DFT results

formula & case & functional & remark & E_slab+ads − E_slab − E_ads,free [eV] \\
\hline
Pt(MeCp)Me3 adsorbed on Ru(0001), with a quarter layer of O in hcp hollows (2×2) & non-dissociative adsorption, θ = 0.99 nm⁻² & rev-vdW-DF2 & not checked against measurements; partly dissociated, with a bond stretched by over 18% & -1.08 \\